Computed values

At the r2SCAN+U level, BaV₂F₇ (P2₁/c) shows an average atomic basin volume of barium from Bader analysis of 23.6 Å^3, an average atomic basin volume of vanadium from Bader analysis of 8.9 Å^3 and an average atomic basin volume of fluorine from Bader analysis of 13.6 Å^3. At the DFT (r2SCAN) level, ThOSe (P4/nmm) shows an average atomic basin volume of thorium from Bader analysis of 18.5 Å^3, an average atomic basin volume of oxygen from Bader analysis of 11.7 Å^3 and an average atomic basin volume of selenium from Bader analysis of 27.4 Å^3. At the r2SCAN+U level, Sr₂UZrO₆ (P2₁/c) shows an average atomic basin volume of strontium from Bader analysis of 16.8 Å^3, an average atomic basin volume of uranium from Bader analysis of 16.7 Å^3, an average atomic basin volume of zirconium from Bader analysis of 10.1 Å^3 and an average atomic basin volume of oxygen from Bader analysis of 14.9 Å^3. According to DFT (r2SCAN), K₂CaCr₂O₈·2H₂O (P1̄) has an average atomic basin volume of potassium from Bader analysis of 19.5 Å^3, an average atomic basin volume of calcium from Bader analysis of 12.0 Å^3, an average atomic basin volume of chromium from Bader analysis of 7.3 Å^3, an average atomic basin volume of oxygen from Bader analysis of 18.1 Å^3 and an average atomic basin volume of hydrogen from Bader analysis of 1.6 Å^3. At the DFT (r2SCAN) level, CrNiIr₂ (I4/mmm) shows an average atomic basin volume of chromium from Bader analysis of 9.0 Å^3, an average atomic basin volume of nickel from Bader analysis of 10.1 Å^3 and an average atomic basin volume of iridium from Bader analysis of 16.4 Å^3. At the r2SCAN+rVV10 level, KPuTe₄ (P4/nbm) shows an average atomic basin volume of potassium from Bader analysis of 22.3 Å^3, an average atomic basin volume of plutonium from Bader analysis of 22.5 Å^3 and an average atomic basin volume of tellurium from Bader analysis of 40.2 Å^3. At the DFT (r2SCAN) level, SrY₃Co (Pm3̄m) shows an average atomic basin volume of strontium from Bader analysis of 26.2 Å^3, an average atomic basin volume of yttrium from Bader analysis of 29.4 Å^3 and an average atomic basin volume of cobalt from Bader analysis of 44.5 Å^3. According to r2SCAN+rVV10, C₅H₆N₄O₄ (P2₁/c) has an average atomic basin volume of carbon from Bader analysis of 10.2 Å^3, an average atomic basin volume of hydrogen from Bader analysis of 5.0 Å^3, an average atomic basin volume of oxygen from Bader analysis of 15.7 Å^3 and an average atomic basin volume of nitrogen from Bader analysis of 9.2 Å^3. At the DFT (r2SCAN) level, V₃CoNi₂ (P4/mmm) shows an average atomic basin volume of vanadium from Bader analysis of 10.1 Å^3, an average atomic basin volume of cobalt from Bader analysis of 12.8 Å^3 and an average atomic basin volume of nickel from Bader analysis of 13.3 Å^3. According to r2SCAN+rVV10, Rb₂PbUTe₄ (P2/m) has an average atomic basin volume of rubidium from Bader analysis of 30.3 Å^3, an average atomic basin volume of lead from Bader analysis of 28.0 Å^3, an average atomic basin volume of uranium from Bader analysis of 23.5 Å^3 and an average atomic basin volume of tellurium from Bader analysis of 49.5 Å^3. At the DFT (r2SCAN) level, Ca₃Cu₄Zn₂ (C2/m) shows an average atomic basin volume of calcium from Bader analysis of 14.3 Å^3, an average atomic basin volume of copper from Bader analysis of 22.7 Å^3 and an average atomic basin volume of zinc from Bader analysis of 21.6 Å^3. According to r2SCAN+U, CuHfF₆ (C2/m) has an average atomic basin volume of copper from Bader analysis of 8.7 Å^3, an average atomic basin volume of hafnium from Bader analysis of 9.8 Å^3 and an average atomic basin volume of fluorine from Bader analysis of 15.9 Å^3. At the DFT (r2SCAN) level, MgGaSn2 (P4/mmm) shows an average atomic basin volume of magnesium from Bader analysis of 7.7 Å^3, an average atomic basin volume of gallium from Bader analysis of 22.7 Å^3 and an average atomic basin volume of tin from Bader analysis of 31.0 Å^3. According to DFT (r2SCAN), TaCuSi (Imma) has an average atomic basin volume of tantalum from Bader analysis of 14.8 Å^3, an average atomic basin volume of copper from Bader analysis of 11.6 Å^3 and an average atomic basin volume of silicon from Bader analysis of 13.6 Å^3. According to DFT (r2SCAN), Sr₂Rh₄ZnGa₃ (P4̄m2) has an average atomic basin volume of strontium from Bader analysis of 17.7 Å^3, an average atomic basin volume of rhodium from Bader analysis of 22.6 Å^3, an average atomic basin volume of zinc from Bader analysis of 15.1 Å^3 and an average atomic basin volume of gallium from Bader analysis of 16.0 Å^3. According to DFT (r2SCAN), CsMoO₃(IO₃) (Pna2₁) has an average atomic basin volume of cesium from Bader analysis of 36.0 Å^3, an average atomic basin volume of molybdenum from Bader analysis of 9.2 Å^3, an average atomic basin volume of iodine from Bader analysis of 15.6 Å^3 and an average atomic basin volume of oxygen from Bader analysis of 15.7 Å^3. According to r2SCAN+U, CoCrRuO₆ (P4₂nm) has an average atomic basin volume of cobalt from Bader analysis of 7.1 Å^3, an average atomic basin volume of chromium from Bader analysis of 6.9 Å^3, an average atomic basin volume of ruthenium from Bader analysis of 9.7 Å^3 and an average atomic basin volume of oxygen from Bader analysis of 10.4 Å^3. At the r2SCAN+rVV10 level, La₈SnBi₃Te₄ (R3̄m) shows an average atomic basin volume of lanthanum from Bader analysis of 25.0 Å^3, an average atomic basin volume of tin from Bader analysis of 45.2 Å^3, an average atomic basin volume of bismuth from Bader analysis of 46.0 Å^3 and an average atomic basin volume of tellurium from Bader analysis of 44.3 Å^3. At the r2SCAN+U+rVV10 level, FeSi2O6 (C2/c) shows an average atomic basin volume of iron from Bader analysis of 6.9 Å^3, an average atomic basin volume of silicon from Bader analysis of 2.7 Å^3 and an average atomic basin volume of oxygen from Bader analysis of 15.5 Å^3. According to r2SCAN+U, Ba₂CuMgMn₂F₁₄ (P1̄) has an average atomic basin volume of barium from Bader analysis of 23.2 Å^3, an average atomic basin volume of copper from Bader analysis of 9.2 Å^3, an average atomic basin volume of magnesium from Bader analysis of 5.0 Å^3, an average atomic basin volume of manganese from Bader analysis of 7.4 Å^3 and an average atomic basin volume of fluorine from Bader analysis of 13.4 Å^3. According to DFT (r2SCAN), Ca₃Rh₇Ga₂ (R3̄m) has an average atomic basin volume of calcium from Bader analysis of 13.0 Å^3, an average atomic basin volume of rhodium from Bader analysis of 20.2 Å^3 and an average atomic basin volume of gallium from Bader analysis of 13.2 Å^3. At the r2SCAN+U level, quadruple perovskite TmCu3Mn4O12 (Im-3) shows an average atomic basin volume of thulium from Bader analysis of 11.4 Å^3, an average atomic basin volume of copper from Bader analysis of 9.4 Å^3, an average atomic basin volume of manganese from Bader analysis of 6.7 Å^3 and an average atomic basin volume of oxygen from Bader analysis of 10.3 Å^3. At the r2SCAN+rVV10 level, K₂USnTe₄ (P2/m) shows an average atomic basin volume of potassium from Bader analysis of 22.6 Å^3, an average atomic basin volume of uranium from Bader analysis of 23.4 Å^3, an average atomic basin volume of tin from Bader analysis of 25.9 Å^3 and an average atomic basin volume of tellurium from Bader analysis of 48.7 Å^3. At the r2SCAN+U level, Ag₂Cu₂F₇ (Cm) shows an average atomic basin volume of silver from Bader analysis of 17.8 Å^3, an average atomic basin volume of copper from Bader analysis of 10.6 Å^3 and an average atomic basin volume of fluorine from Bader analysis of 13.3 Å^3.